Relaxed structures from a DFT study of N2H4 adsorbed on Ru(10-15) precovered with 5.9 C2H5 per nm²

They can include metastable forms and reference structures, such as a clean host or a free molecule. Learned potentials proposed many of the starting structures, and made any amorphous part.

A slab (C16H44N2Ru80), relaxed in rev-vdW-DF2 with the first 40 atoms held:
142
Lattice="12.5651 0 0 -1.1695 10.7792 0 0 0 25" pbc="T T F"
Ru 6.883 0.747 6
Ru 6.591 3.442 6
Ru 6.299 6.136 6
Ru 6.006 8.831 6
Ru 0.308 0.034 6.134
Ru 0.016 2.728 6.134
Ru -0.276 5.423 6.134
Ru -0.569 8.118 6.134
Ru 4.544 1.856 6.803
Ru 4.252 4.551 6.803
Ru 3.96 7.246 6.803
Ru 3.667 9.941 6.803
Ru 10.535 1.143 6.937
Ru 10.242 3.838 6.937
Ru 9.95 6.533 6.937
Ru 9.657 9.227 6.937
Ru 2.498 0.271 7.607
Ru 2.205 2.966 7.607
Ru 1.913 5.661 7.607
Ru 1.621 8.355 7.607
Ru 8.196 2.252 7.741
Ru 7.903 4.947 7.741
Ru 7.611 7.642 7.741
Ru 7.318 10.337 7.741
Ru 0.159 1.381 8.411
Ru -0.134 4.075 8.411
Ru -0.426 6.77 8.411
Ru -0.718 9.465 8.411
Ru 6.149 0.667 8.544
Ru 5.857 3.362 8.544
Ru 5.564 6.057 8.544
Ru 5.272 8.752 8.544
Ru 10.385 2.49 9.214
Ru 10.092 5.185 9.214
Ru 9.8 7.88 9.214
Ru 9.508 10.574 9.214
Ru 3.81 1.777 9.348
Ru 3.518 4.471 9.348
Ru 3.225 7.166 9.348
Ru 2.933 9.861 9.348
Ru 8.341 0.901 10.018
Ru 8.05 3.606 10.006
Ru 7.757 6.298 9.996
Ru 7.482 8.996 10.021
Ru 1.764 0.189 10.123
Ru 1.485 2.88 10.126
Ru 1.186 5.579 10.114
Ru 0.897 8.277 10.117
Ru 5.99 1.999 10.795
Ru 5.704 4.713 10.775
Ru 5.404 7.402 10.802
Ru 5.118 10.11 10.768
Ru 11.953 1.309 10.938
Ru 11.39 6.698 10.928
Ru 11.084 9.395 10.93
Ru 11.686 3.964 10.958
Ru 3.908 0.427 11.63
Ru 3.35 5.806 11.602
Ru 9.615 2.393 11.712
Ru 3.662 3.096 11.658
Ru 9.343 5.108 11.692
Ru 9.054 7.795 11.714
Ru 3.056 8.486 11.672
Ru 8.78 10.503 11.712
Ru 1.574 1.479 12.323
Ru 1.008 6.922 12.297
Ru 0.68 9.591 12.332
Ru 1.283 4.241 12.361
Ru 7.54 0.827 12.473
Ru 7.229 3.512 12.458
Ru 6.986 6.178 12.502
Ru 6.7 8.907 12.451
Ru 11.561 5.397 13.074
Ru 11.953 2.682 13.187
Ru 4.969 4.647 13.246
Ru 11.345 7.943 13.151
Ru 11.01 10.652 13.154
Ru 5.352 1.942 13.349
Ru 4.748 7.412 13.324
Ru 4.38 10.033 13.296
H 1.661 4.168 14.223
H 2.604 6.435 14.368
H 9.741 2.968 14.462
H 6.864 8.775 14.493
H 1.148 9.919 14.521
H 2.239 1.71 14.575
C 0.865 3.413 14.612
H 7.995 3.897 14.614
H 9.36 5.005 14.567
C 7.457 6.02 14.593
C 5.741 8.752 14.72
H 5.549 9.907 14.727
H 3.952 0.942 14.828
H 10.351 1.365 14.778
C 10.616 2.428 14.844
N 3.478 6.52 14.927
H 7.922 6.985 14.852
C 3.16 10.685 14.948
C 8.357 4.877 14.996
H 11.203 5.62 14.966
C 11.342 6.764 14.989
N 3.954 5.168 15.164
H 6.513 5.974 15.166
C 10.711 10.148 15.191
C 1.676 2.324 15.306
C 5.906 2.576 15.338
H 0.337 4.039 15.346
H 2.212 8.736 15.289
H 9.056 8.73 15.273
C 1.965 9.806 15.271
H 6.148 3.652 15.375
H 10.355 7.065 15.388
H 8.538 10.415 15.358
H 7.971 1.848 15.452
H 3.193 4.557 15.498
H 12.143 0.36 15.607
H 11.483 9.453 15.551
H 0.827 6.552 15.681
C 9.33 9.717 15.675
H 3.277 7.007 15.813
H 3.833 10.719 15.82
H 1.035 1.636 15.872
H 4.958 2.447 15.896
H 4.674 5.208 15.896
C 7.035 1.808 16.03
H 2.43 2.723 16.019
C -0.126 6.979 16.032
H 8.451 4.756 16.095
H 6.787 0.745 16.168
H 0.047 8.043 16.245
C 5.626 8.431 16.218
H 1.518 10.074 16.25
C 10.894 2.821 16.286
H 11.061 3.904 16.408
H 5.925 7.396 16.441
H 4.592 8.589 16.568
H 11.764 2.302 16.718
H 6.273 9.088 16.825
H 9.295 9.654 16.78
H 10.027 2.562 16.922
H 7.246 2.221 17.035
H -0.378 6.489 16.991

A slab (C16H44N2Ru80), relaxed in rev-vdW-DF2 with the first 40 atoms held:
142
Lattice="12.5651 0 0 -1.1695 10.7792 0 0 0 25" pbc="T T F"
Ru 6.883 0.747 6
Ru 6.591 3.442 6
Ru 6.299 6.136 6
Ru 6.006 8.831 6
Ru 0.308 0.034 6.134
Ru 0.016 2.728 6.134
Ru -0.276 5.423 6.134
Ru -0.569 8.118 6.134
Ru 4.544 1.856 6.803
Ru 4.252 4.551 6.803
Ru 3.96 7.246 6.803
Ru 3.667 9.941 6.803
Ru 10.535 1.143 6.937
Ru 10.242 3.838 6.937
Ru 9.95 6.533 6.937
Ru 9.657 9.227 6.937
Ru 2.498 0.271 7.607
Ru 2.205 2.966 7.607
Ru 1.913 5.661 7.607
Ru 1.621 8.355 7.607
Ru 8.196 2.252 7.741
Ru 7.903 4.947 7.741
Ru 7.611 7.642 7.741
Ru 7.318 10.337 7.741
Ru 0.159 1.381 8.411
Ru -0.134 4.075 8.411
Ru -0.426 6.77 8.411
Ru -0.718 9.465 8.411
Ru 6.149 0.667 8.544
Ru 5.857 3.362 8.544
Ru 5.564 6.057 8.544
Ru 5.272 8.752 8.544
Ru 10.385 2.49 9.214
Ru 10.092 5.185 9.214
Ru 9.8 7.88 9.214
Ru 9.508 10.574 9.214
Ru 3.81 1.777 9.348
Ru 3.518 4.471 9.348
Ru 3.225 7.166 9.348
Ru 2.933 9.861 9.348
Ru 8.345 0.904 10.011
Ru 8.06 3.605 10.009
Ru 7.747 6.289 9.99
Ru 7.471 8.996 10.007
Ru 1.759 0.18 10.105
Ru 1.479 2.886 10.127
Ru 1.172 5.564 10.119
Ru 0.897 8.283 10.134
Ru 5.997 2.004 10.8
Ru 5.696 4.724 10.788
Ru 5.406 7.385 10.797
Ru 5.113 10.108 10.802
Ru 11.983 1.303 10.942
Ru 11.679 3.999 10.902
Ru 11.369 6.691 10.918
Ru 11.123 9.382 10.945
Ru 3.921 0.408 11.622
Ru 3.302 5.805 11.595
Ru 3.07 8.509 11.648
Ru 9.65 2.414 11.69
Ru 3.639 3.138 11.654
Ru 9.367 5.109 11.711
Ru 9.028 7.785 11.718
Ru 8.773 10.499 11.685
Ru 1.602 1.511 12.308
Ru 1.265 4.193 12.331
Ru 0.956 6.891 12.339
Ru 7.017 6.211 12.444
Ru 0.687 9.516 12.446
Ru 7.619 0.821 12.497
Ru 7.274 3.552 12.463
Ru 6.681 8.882 12.467
Ru 12.141 0.004 13.102
Ru 11.928 2.571 13.143
Ru 11.571 5.234 13.146
Ru 11.171 8.054 13.151
Ru 5.274 1.982 13.286
Ru 5.028 4.601 13.318
Ru 4.768 7.353 13.282
Ru 4.345 10.014 13.318
H 1.262 7.215 14.143
C 0.734 8.265 14.242
H 9.489 0.269 14.296
H 9.205 1.888 14.294
H 7.512 3.666 14.35
H 6.937 8.957 14.331
N 8.74 0.975 14.424
H 3.867 1.533 14.548
H 2.38 10.652 14.548
H 9.105 8.973 14.623
C 6.383 3.565 14.657
H 2.124 4.836 14.65
H -0.299 7.946 14.657
C 5.866 8.598 14.653
C 4.406 0.532 14.762
H 6.321 2.398 14.769
H 3.67 6.781 14.783
H 9.26 7.228 14.804
C 4.117 5.726 14.927
C 9.826 8.172 14.851
H 5.343 9.613 14.885
H 11.934 0.319 15.023
C 12.11 1.462 14.998
C 11.411 4.928 15.227
H 1.693 1.293 15.315
H 9.244 5.259 15.334
C 2.922 4.9 15.414
H 2.486 8.797 15.416
H 11.213 1.82 15.542
C 1.397 8.73 15.55
H 9.732 3.579 15.576
H -0.413 4.205 15.599
H 11.756 5.925 15.564
N 8.157 0.954 15.748
H 3.221 3.867 15.655
H 4.84 5.837 15.743
H 7.467 0.198 15.759
C 0.809 1.704 15.827
C 10.023 4.622 15.781
H 1.016 9.711 15.866
H 0.991 2.778 15.977
H 6.798 7.143 15.966
C 6.447 3.983 16.133
C 6.172 8.043 16.052
C 4.789 0.504 16.242
H 6.782 5.025 16.224
C 10.42 8.388 16.242
H 2.476 5.342 16.328
H 10.992 9.328 16.314
H 8.889 0.714 16.428
H 1.202 8.009 16.365
H 5.616 1.187 16.483
H 5.458 3.894 16.607
H 11.093 7.572 16.55
H 5.248 7.777 16.585
H 3.911 10.271 16.567
H 7.156 3.347 16.688
H 6.726 8.77 16.675
H 0.743 1.234 16.828
H 3.929 0.799 16.871
H 9.982 4.763 16.879
H 9.619 8.436 17.005

A slab (C16H44N2Ru80), relaxed in rev-vdW-DF2 with the first 40 atoms held:
142
Lattice="12.5651 0 0 -1.1695 10.7792 0 0 0 25" pbc="T T F"
Ru 6.883 0.747 6
Ru 6.591 3.442 6
Ru 6.299 6.136 6
Ru 6.006 8.831 6
Ru 0.308 0.034 6.134
Ru 0.016 2.728 6.134
Ru -0.276 5.423 6.134
Ru -0.569 8.118 6.134
Ru 4.544 1.856 6.803
Ru 4.252 4.551 6.803
Ru 3.96 7.246 6.803
Ru 3.667 9.941 6.803
Ru 10.535 1.143 6.937
Ru 10.242 3.838 6.937
Ru 9.95 6.533 6.937
Ru 9.657 9.227 6.937
Ru 2.498 0.271 7.607
Ru 2.205 2.966 7.607
Ru 1.913 5.661 7.607
Ru 1.621 8.355 7.607
Ru 8.196 2.252 7.741
Ru 7.903 4.947 7.741
Ru 7.611 7.642 7.741
Ru 7.318 10.337 7.741
Ru 0.159 1.381 8.411
Ru -0.134 4.075 8.411
Ru -0.426 6.77 8.411
Ru -0.718 9.465 8.411
Ru 6.149 0.667 8.544
Ru 5.857 3.362 8.544
Ru 5.564 6.057 8.544
Ru 5.272 8.752 8.544
Ru 10.385 2.49 9.214
Ru 10.092 5.185 9.214
Ru 9.8 7.88 9.214
Ru 9.508 10.574 9.214
Ru 3.81 1.777 9.348
Ru 3.518 4.471 9.348
Ru 3.225 7.166 9.348
Ru 2.933 9.861 9.348
Ru 8.337 0.903 10.001
Ru 8.035 3.596 10.002
Ru 7.768 6.301 10.005
Ru 7.455 8.975 10.015
Ru 1.767 0.2 10.133
Ru 1.468 2.888 10.136
Ru 1.188 5.584 10.121
Ru 0.895 8.277 10.119
Ru 5.988 2.025 10.799
Ru 5.701 4.695 10.787
Ru 5.408 7.401 10.766
Ru 5.116 10.086 10.797
Ru 11.974 1.295 10.943
Ru 11.402 6.67 10.927
Ru 11.101 9.411 10.92
Ru 11.657 4.009 10.959
Ru 3.616 3.117 11.592
Ru 3.057 8.518 11.617
Ru 3.943 0.45 11.655
Ru 9.619 2.398 11.664
Ru 9.321 5.102 11.691
Ru 3.347 5.808 11.655
Ru 9.063 7.797 11.704
Ru 8.756 10.467 11.708
Ru 1.581 1.517 12.325
Ru 1.273 4.225 12.343
Ru 0.997 6.968 12.302
Ru 0.716 9.637 12.324
Ru 7.559 0.827 12.45
Ru 7.279 3.487 12.468
Ru 6.997 6.201 12.47
Ru 6.72 8.968 12.489
Ru 11.29 8.071 13.061
Ru 11.758 2.577 13.165
Ru 11.669 5.34 13.166
Ru 5.07 4.689 13.282
Ru 4.67 7.318 13.283
Ru 4.37 10.059 13.325
Ru 5.274 1.926 13.385
Ru 11.173 10.684 13.366
H 8.854 10.334 13.828
H 9.276 3.243 13.986
C 7.758 10.094 14.036
H 8.521 0.334 14.306
H 7.289 6.316 14.301
H 1.612 4.762 14.369
H 2.273 2.635 14.45
H 2.633 7.731 14.474
N 10.145 3.378 14.57
H 9.378 5.283 14.637
C 6.207 5.96 14.625
H 3.002 9.389 14.646
N 10.295 4.821 14.741
C 0.577 5.03 14.741
H 3.99 4.266 14.774
C 3.494 8.366 14.759
H -0.005 2.441 14.856
C 4.327 3.157 14.897
H 5.742 6.987 14.869
H 11.304 8.082 14.898
H 5.295 10.512 14.936
C 12.406 1.31 15.028
C 11.363 9.258 15.026
C 5.992 0.773 15.129
H 8.336 8.313 15.137
H 6.926 1.35 15.278
C 3.008 2.474 15.26
H 0.263 4.138 15.313
H 1.054 7.106 15.253
C 7.75 9.23 15.307
H 0.863 1.113 15.38
H 3.119 1.389 15.382
H 0.946 9.353 15.41
H 10.012 2.922 15.483
H 6.731 8.925 15.586
H 10.42 9.403 15.58
H 10.684 5.003 15.676
C 0.749 6.172 15.738
H 10.378 0.999 15.847
H 4.998 3.196 15.767
H 7.042 4.399 15.893
C 6.513 5.36 16.006
C -0.002 9.43 15.963
C 11.416 1.155 16.186
H 2.578 2.881 16.198
C 3.888 8.116 16.214
H 8.187 9.763 16.173
H -0.202 6.39 16.256
H 4.337 0.063 16.404
H 4.005 7.036 16.395
C 5.273 0.636 16.473
H 1.495 5.926 16.518
H 4.83 8.606 16.501
H -0.012 10.408 16.463
H 5.585 5.165 16.565
H 7.134 6.038 16.619
H 11.672 0.287 16.811
H 0.01 8.67 16.764
H 5.026 1.615 16.906
H 11.433 2.03 16.866
H 3.108 8.474 16.91
H 5.917 0.119 17.205

A slab (C16H44N2Ru80), relaxed in rev-vdW-DF2 with the first 40 atoms held:
142
Lattice="12.5651 0 0 -1.1695 10.7792 0 0 0 25" pbc="T T F"
Ru 6.883 0.747 6
Ru 6.591 3.442 6
Ru 6.299 6.136 6
Ru 6.006 8.831 6
Ru 0.308 0.034 6.134
Ru 0.016 2.728 6.134
Ru -0.276 5.423 6.134
Ru -0.569 8.118 6.134
Ru 4.544 1.856 6.803
Ru 4.252 4.551 6.803
Ru 3.96 7.246 6.803
Ru 3.667 9.941 6.803
Ru 10.535 1.143 6.937
Ru 10.242 3.838 6.937
Ru 9.95 6.533 6.937
Ru 9.657 9.227 6.937
Ru 2.498 0.271 7.607
Ru 2.205 2.966 7.607
Ru 1.913 5.661 7.607
Ru 1.621 8.355 7.607
Ru 8.196 2.252 7.741
Ru 7.903 4.947 7.741
Ru 7.611 7.642 7.741
Ru 7.318 10.337 7.741
Ru 0.159 1.381 8.411
Ru -0.134 4.075 8.411
Ru -0.426 6.77 8.411
Ru -0.718 9.465 8.411
Ru 6.149 0.667 8.544
Ru 5.857 3.362 8.544
Ru 5.564 6.057 8.544
Ru 5.272 8.752 8.544
Ru 10.385 2.49 9.214
Ru 10.092 5.185 9.214
Ru 9.8 7.88 9.214
Ru 9.508 10.574 9.214
Ru 3.81 1.777 9.348
Ru 3.518 4.471 9.348
Ru 3.225 7.166 9.348
Ru 2.933 9.861 9.348
Ru 8.342 0.9 10.016
Ru 8.053 3.609 10.002
Ru 7.751 6.296 9.996
Ru 7.482 8.99 10.018
Ru 1.772 0.196 10.12
Ru 1.482 2.894 10.127
Ru 1.178 5.589 10.128
Ru 0.899 8.278 10.127
Ru 5.998 1.999 10.791
Ru 5.702 4.719 10.778
Ru 5.398 7.4 10.799
Ru 5.114 10.111 10.769
Ru 11.96 1.31 10.944
Ru 11.378 6.676 10.9
Ru 11.094 9.387 10.941
Ru 11.673 3.976 10.961
Ru 3.926 0.426 11.646
Ru 3.663 3.108 11.648
Ru 3.339 5.809 11.604
Ru 9.618 2.398 11.699
Ru 9.373 5.12 11.687
Ru 9.053 7.786 11.714
Ru 3.055 8.493 11.676
Ru 8.75 10.502 11.704
Ru 1.594 1.515 12.306
Ru 0.942 6.931 12.322
Ru 0.711 9.615 12.318
Ru 1.258 4.259 12.386
Ru 7.537 0.814 12.473
Ru 7.24 3.511 12.46
Ru 6.988 6.16 12.499
Ru 6.688 8.904 12.457
Ru 11.247 8.115 13.133
Ru 10.979 10.718 13.105
Ru 11.957 2.603 13.18
Ru 4.961 4.65 13.249
Ru 11.606 5.461 13.174
Ru 5.337 1.949 13.32
Ru 4.757 7.393 13.319
Ru 4.377 10.03 13.321
H 1.61 4.09 14.276
H 2.524 1.684 14.357
H 7.951 3.615 14.409
H 9.372 4.68 14.408
H 2.586 6.425 14.367
H 6.956 8.787 14.402
H 1.084 10.031 14.434
C 7.522 5.797 14.549
H 10.365 0.851 14.583
H 9.883 2.515 14.63
C 0.93 3.197 14.575
C 5.832 8.704 14.678
H 5.576 9.841 14.748
C 10.753 1.862 14.825
C 8.365 4.574 14.833
H 8.062 6.716 14.831
N 3.46 6.53 14.924
H 1.911 8.538 14.913
C 10.957 9.248 14.97
C 1.861 2.131 15.136
H 11.276 10.345 15.055
C 3.139 10.355 15.07
H 4.105 0.643 15.223
N 3.948 5.183 15.173
H 6.603 5.769 15.162
C 1.828 9.605 15.153
H 8.811 9.567 15.216
C 5.825 2.508 15.337
C 11.442 5.76 15.278
H 6.094 3.576 15.411
H 0.335 3.656 15.374
H 7.84 1.657 15.53
H 3.188 4.57 15.509
H 10.581 6.425 15.458
H -0.764 8.778 15.506
H 1.303 1.308 15.602
H 11.117 4.753 15.6
C 9.647 9.076 15.736
H 4.842 2.401 15.838
H 3.243 7.018 15.805
H 0.427 7.205 15.826
H 9.384 8.013 15.846
H 2.558 2.533 15.903
H 8.458 4.343 15.915
H 4.661 5.236 15.91
H 3.787 10.056 15.911
H 0.917 5.514 16.035
C 6.884 1.687 16.078
C 0.066 6.21 16.122
H 6.56 0.648 16.223
C 5.851 8.315 16.164
H 1.352 9.705 16.151
C 11.147 1.919 16.294
H 6.261 7.307 16.316
H 11.984 1.246 16.539
H 11.435 2.93 16.623
H 4.834 8.349 16.588
H 6.468 9.011 16.76
H 9.713 9.505 16.753
H 10.297 1.61 16.93
H 7.091 2.107 17.081
H -0.195 6.257 17.197

A slab (C16H40Ru80), relaxed in rev-vdW-DF2 with the first 40 atoms held:
136
Lattice="12.5651 0 0 -1.1695 10.7792 0 0 0 25" pbc="T T F"
Ru 6.883 0.747 6
Ru 6.591 3.442 6
Ru 6.299 6.136 6
Ru 6.006 8.831 6
Ru 0.308 0.034 6.134
Ru 0.016 2.728 6.134
Ru -0.276 5.423 6.134
Ru -0.569 8.118 6.134
Ru 4.544 1.856 6.803
Ru 4.252 4.551 6.803
Ru 3.96 7.246 6.803
Ru 3.667 9.941 6.803
Ru 10.535 1.143 6.937
Ru 10.242 3.838 6.937
Ru 9.95 6.533 6.937
Ru 9.657 9.227 6.937
Ru 2.498 0.271 7.607
Ru 2.205 2.966 7.607
Ru 1.913 5.661 7.607
Ru 1.621 8.355 7.607
Ru 8.196 2.252 7.741
Ru 7.903 4.947 7.741
Ru 7.611 7.642 7.741
Ru 7.318 10.337 7.741
Ru 0.159 1.381 8.411
Ru -0.134 4.075 8.411
Ru -0.426 6.77 8.411
Ru -0.718 9.465 8.411
Ru 6.149 0.667 8.544
Ru 5.857 3.362 8.544
Ru 5.564 6.057 8.544
Ru 5.272 8.752 8.544
Ru 10.385 2.49 9.214
Ru 10.092 5.185 9.214
Ru 9.8 7.88 9.214
Ru 9.508 10.574 9.214
Ru 3.81 1.777 9.348
Ru 3.518 4.471 9.348
Ru 3.225 7.166 9.348
Ru 2.933 9.861 9.348
Ru 8.344 0.904 10.011
Ru 8.067 3.605 10.01
Ru 7.746 6.289 9.99
Ru 7.479 8.997 10.006
Ru 1.758 0.181 10.104
Ru 1.479 2.885 10.127
Ru 1.172 5.562 10.121
Ru 0.897 8.285 10.136
Ru 5.999 2 10.786
Ru 5.694 4.726 10.787
Ru 5.405 7.385 10.796
Ru 5.113 10.113 10.781
Ru 11.983 1.304 10.939
Ru 11.676 4 10.905
Ru 11.37 6.692 10.915
Ru 11.121 9.382 10.943
Ru 3.919 0.408 11.632
Ru 3.306 5.806 11.596
Ru 9.633 2.4 11.723
Ru 3.644 3.14 11.656
Ru 9.37 5.112 11.71
Ru 9.032 7.781 11.717
Ru 3.077 8.51 11.65
Ru 8.756 10.509 11.718
Ru 1.6 1.512 12.311
Ru 1.262 4.186 12.332
Ru 0.959 6.892 12.34
Ru 7.605 0.815 12.443
Ru 7.017 6.211 12.445
Ru 0.686 9.519 12.446
Ru 7.285 3.538 12.46
Ru 6.69 8.902 12.466
Ru 12.145 0.005 13.098
Ru 11.919 2.567 13.142
Ru 11.578 5.236 13.14
Ru 11.178 8.056 13.146
Ru 5.307 1.969 13.276
Ru 5.043 4.603 13.323
Ru 4.784 7.366 13.287
Ru 4.385 10.031 13.312
H 1.266 7.213 14.14
C 0.737 8.264 14.239
H 6.973 8.99 14.317
H 7.533 3.663 14.353
H 3.982 1.539 14.604
C 5.891 8.652 14.635
H 9.145 9.042 14.616
H 6.359 2.379 14.744
C 6.408 3.551 14.657
H 2.154 4.854 14.662
H -0.295 7.945 14.656
H 2.401 10.684 14.651
C 4.481 0.506 14.784
H 3.708 6.792 14.804
H 9.229 7.284 14.774
C 9.829 8.207 14.836
C 4.15 5.734 14.938
H 5.423 9.691 14.869
H 11.853 0.3 15.014
C 12.052 1.436 14.982
C 11.369 4.899 15.207
H 9.217 5.286 15.319
H 1.618 1.245 15.391
H 9.652 3.574 15.415
C 2.954 4.908 15.424
H 2.494 8.796 15.401
H 11.123 1.808 15.458
C 1.407 8.726 15.544
H 12.101 4.17 15.586
H 11.709 5.892 15.562
H 3.247 3.872 15.658
C 9.968 4.585 15.718
H 4.878 5.84 15.752
C 0.719 1.679 15.856
H 1.024 9.704 15.868
H 0.914 2.754 15.99
H 6.795 7.187 15.962
C 6.185 8.1 16.038
C 6.456 3.942 16.14
C 5.007 0.456 16.22
C 10.429 8.382 16.229
H 6.028 0.858 16.316
H 6.769 4.99 16.253
H 2.514 5.347 16.342
H 11.033 9.3 16.315
H 1.218 8.001 16.357
H 11.069 7.537 16.53
H 5.468 3.822 16.608
H 5.254 7.853 16.569
H 6.744 8.828 16.65
H 3.859 10.198 16.592
H 7.176 3.32 16.699
H 9.921 4.638 16.823
H 4.359 1.03 16.907
H 0.604 1.234 16.862
H 9.627 8.454 16.989
